Simulation summary

alpha-Sr2VO4 [I4/mmm], La substituting for Sr, 1 in 10
functional: r2SCAN
near-Fermi-level density of states (DOS, window half-width ≈ 0.4 eV): 0.237 states/eV per atom
spin polarization around the Fermi energy: 96.58 %
total spin magnetic moment of the cell: 6 Bohr magnetons
highest spin moment of any atom: 1.144 Bohr magnetons

InAg3Mg2 [Cmmm, orthorhombic]
functional: r2SCAN
near-Fermi-level density of states (DOS, window half-width ≈ 0.4 eV): 0.211 states/eV per atom

BaCu8P4 [P-1]
functional: PBEsol
near-Fermi-level density of states (DOS, window half-width ≈ 0.4 eV): 0.318 states/eV per atom

AgPtNb6 [Pm-3, cubic], point defect Ni_Pt, 1 in 4
functional: HSE06
near-Fermi-level density of states (DOS, window half-width ≈ 0.4 eV): 0.851 states/eV per atom

Sn3RhCa3 [C2/m, monoclinic]
functional: HISS
near-Fermi-level density of states (DOS, window half-width ≈ 0.4 eV): 0.329 states/eV per atom

MoWTa2N4 [P2/m, monoclinic]
functional: HSE06
near-Fermi-level density of states (DOS, window half-width ≈ 0.4 eV): 0.318 states/eV per atom

Mg2Pd [I41/amd], neutral Mg vacancy (6-fold site), 48-atom cell
functional: r2SCAN
near-Fermi-level density of states (DOS, window half-width ≈ 0.4 eV): 0.372 states/eV per atom

Cu2MgSbS4 [I-42m, tetragonal], point defect Au_Cu, 1 in 8
functional: r2SCAN
remark: doubtful: the average over energy may be far from the value at the Fermi level itself, and can even change the other way
near-Fermi-level density of states (DOS, window half-width ≈ 0.4 eV): 0.305 states/eV per atom

Pd3VHfTe10 [P1, triclinic], neutral point defect v_Te (site 9 of 10), 30-atom cell
functional: r2SCAN
near-Fermi-level density of states (DOS, window half-width ≈ 0.4 eV): 0.473 states/eV per atom
spin polarization around the Fermi energy: 13.36 %
total spin magnetic moment of the cell: 2.141 Bohr magnetons
highest spin moment of any atom: 1.517 Bohr magnetons

gamma-CuTi
functional: PBEsol
near-Fermi-level density of states (DOS, window half-width ≈ 0.4 eV): 0.599 states/eV per atom

Ti2MnSe3S3 [Cm]
functional: PBEsol
near-Fermi-level density of states (DOS, window half-width ≈ 0.4 eV): 0.355 states/eV per atom
spin polarization around the Fermi energy: -11.84 %
highest spin moment of any atom: 2.762 Bohr magnetons

Al8Fe4Hf [I4/mmm, tetragonal], point defect Mn_Fe, 6.25% Mn
functional: PBEsol
near-Fermi-level density of states (DOS, window half-width ≈ 0.4 eV): 0.555 states/eV per atom
spin polarization around the Fermi energy: -15.18 %
total spin magnetic moment of the cell: 18.55 Bohr magnetons
highest spin moment of any atom: 1.569 Bohr magnetons

Ge4P7N [R3, rhombohedral]
functional: PBEsol
near-Fermi-level density of states (DOS, window half-width ≈ 0.4 eV): 0.259 states/eV per atom

Ni4Hf3Ge2Si2 [C2/m, monoclinic], point defect In_Si, 1 in 6
functional: HSE06
near-Fermi-level density of states (DOS, window half-width ≈ 0.4 eV): 0.267 states/eV per atom

CrMnAs [P4/nmm], Fe substituting for Mn, 1 in 8
functional: optPBE-vdW
near-Fermi-level density of states (DOS, window half-width ≈ 0.4 eV): 0.945 states/eV per atom
total spin magnetic moment of the cell: 0.070 Bohr magnetons
highest spin moment of any atom: 2.679 Bohr magnetons

WUB4 [Cmmm, orthorhombic]
functional: PBEsol
near-Fermi-level density of states (DOS, window half-width ≈ 0.4 eV): 0.811 states/eV per atom
spin polarization around the Fermi energy: 7.37 %
highest spin moment of any atom: 0.301 Bohr magnetons

Ti3Ni4 [R-3]
functional: PBEsol
near-Fermi-level density of states (DOS, window half-width ≈ 0.4 eV): 0.883 states/eV per atom

B2 AlIr, point defect Mg_Al, 1 in 16
functional: PBEsol
near-Fermi-level density of states (DOS, window half-width ≈ 0.4 eV): 0.228 states/eV per atom

AlCr5V6 [C2/m, monoclinic], point defect Mn_V (next to 1 Al, 7 Cr and 6 V), 1 in 12
functional: HISS
near-Fermi-level density of states (DOS, window half-width ≈ 0.4 eV): 0.501 states/eV per atom

Ti2LaBa2O7 [I4/mmm, tetragonal], neutral point defect H_i, 24-atom cell
functional: MVS
near-Fermi-level density of states (DOS, window half-width ≈ 0.4 eV): 0.153 states/eV per atom

Si8C2Sn3Ge3 [C2, monoclinic]
functional: optB88-vdW
near-Fermi-level density of states (DOS, window half-width ≈ 0.4 eV): 0.115 states/eV per atom

Al2NbSr3O9 [P-3m1, trigonal], neutral point defect V_Sr (site 2 of 2), 45-atom cell
functional: HSE06
near-Fermi-level density of states (DOS, window half-width ≈ 0.4 eV): 0.343 states/eV per atom

Pd4Sr3Sb4 [Immm, orthorhombic], neutral point defect Pd_i, 33-atom cell
functional: HSE06
near-Fermi-level density of states (DOS, window half-width ≈ 0.4 eV): 0.362 states/eV per atom

Y5Sb3 [P6_3/mcm, hexagonal], neutral point defect V_Y (8-fold site), 32-atom cell
functional: r²SCAN+SOC
near-Fermi-level density of states (DOS, window half-width ≈ 0.4 eV): 0.691 states/eV per atom